Calculated properties

formula, system, method, remark, quadrupole interaction constant C_Q of the ⁷¹Ga nucleus [MHz]
amorphous InGaZnO4, "Ga atom (bonded to 4 O; 2.15 Å from the defect) at an O vacancy (charge +2; the missing O was bonded to 1 Ga and 2 Zn; nearest metals Zn at 1.9 Å, Ga at 2.1 Å, Zn at 2.6 Å, Zn at 2.8 Å and Zn at 3.3 Å)", LAK on r2SCAN geometries, such values missed their lab check; a learned potential made the glass, 35.4